Calculated properties

With TPSS, we obtain for In<sub>3</sub>Al<sub>2</sub>Sb<sub>5</sub> (#5) (on the lattice of Ga3Al2Sb5) a harmonic average of the effective mass of holes over crystal directions of 0.151 m_e.
Calculations on GaS (R3m) (+1.2% uniaxial strain along [0001]) with PBEsol+D3(BJ) yield a harmonic average of the effective mass of holes over crystal directions of 0.364 m_e, a ΔE vs. the undeformed cell of 0.489 meV atom⁻¹ and an applied uniaxial stress (σ > 0 for tension) of 0.546 GPa.
Calculations on YAlSi<sub>2</sub>O<sub>7</sub> (#5) with PBEsol (remark: doubtful) yield a harmonic average of the effective mass of holes over crystal directions of 2.529 m_e.
With PBEsol, we obtain for a sheet of Zr4S5Se3 a harmonic average of the effective mass of holes over crystal directions of 0.206 m_e.
Calculations on InGa3N4 (P3m1) with TPSS yield a harmonic average of the effective mass of holes over crystal directions of 0.315 m_e.
With PBE, we obtain for Pb<sub>2</sub>HfTiO<sub>6</sub> (#99) (-0.75% biaxial strain in the (100) plane) a harmonic average of the effective mass of holes over crystal directions of 0.552 m_e, a ΔE vs. the undeformed cell of 1.162 meV atom⁻¹ and an average in-plane stress (tensile positive) of -1.512 GPa.
With r²SCAN, we obtain for Ga<sub>2</sub>PAs (#156) (+1.5% biaxial strain in the (0001) plane) a harmonic average of the effective mass of holes over crystal directions of 0.170 m_e, a ΔE vs. the undeformed cell of 5.268 meV atom⁻¹ and an average in-plane stress (tensile positive) of 2.683 GPa.
Calculations on CrMo3O12 (Pm) (-0.5% uniaxial strain along [010]) with rVV10 yield a harmonic average of the effective mass of holes over crystal directions of 1.831 m_e, a ΔE vs. the undeformed cell of 0.150 meV atom⁻¹ and an applied uniaxial stress (σ > 0 for tension) of -0.889 GPa.